DFT results

* AlPdTi6 (space group Pm-3, #200): r2SCAN+rVV10 enthalpy of formation -0.3 eV per atom
* Li4FeN2 (space group Immm): r2SCAN meta-GGA enthalpy of formation -0.4 eV per atom
* CuGaSr2 (space group R3m, #160): r2SCAN meta-GGA enthalpy of formation -0.3 eV per atom
* B2CaO4 (space group C2, #5): r2SCAN+rVV10 enthalpy of formation -2.9 eV per atom [measured: B2CaO4 (Pbcn): formation enthalpy -3.0071 eV/atom (298 K)]
* BrPoSc (space group Pmmn, #59): r2SCAN+D4 enthalpy of formation -1.5 eV per atom
* NbO5Ta (space group Cc, #9): r2SCAN+D4 enthalpy of formation -3.0 eV per atom
* NaPd3Tl6 (space group P6/mmm, #191): r2SCAN meta-GGA enthalpy of formation -0.1 eV per atom
* Cl5InSn2 (space group I4/mcm, #140): r2SCAN meta-GGA enthalpy of formation -1.1 eV per atom
* O6ReSr2Ta (space group Fm-3m, #225): DFT (PBEsol) enthalpy of formation -2.6 eV per atom
* F5RbTi (space group P4/m, #83): r2SCAN meta-GGA enthalpy of formation -3.6 eV per atom
* AgF6Hg2Ta (space group P-31m, #162): r2SCAN+rVV10 enthalpy of formation -2.4 eV per atom
* CaSnSr (space group Pnma, #62): r2SCAN+rVV10 enthalpy of formation -0.8 eV per atom